Simulation summary

The (100) surface of Ga2AlN2P in Imm2 (8.5 Å film) was studied in r²SCAN, where its ionization potential (IP) equals 5.63 eV.
Within r²SCAN, a neutral P vacancy (site 3 of 7) in Ga3Al5P7As in R3m (48-atom cell, from the pure elements) is found to have an energy of formation of 4.03 eV.
Neutral antisite Cu on the Ag sublattice in cubic intermetallic AgCu₂ in Fd3̄m (48-atom cell) was studied in BEEF-vdW, where its near-Fermi-level density of states (DOS, window half-width ≈ 0.4 eV) equals 0.286 states/eV per atom.
The (10-10) surface of NiRhF6 in R-3 (5.7 Å film) was studied in HSE (remark: doubtful: this k-mesh is coarse for a metal), where its electron affinity (EA) equals 7.52 eV.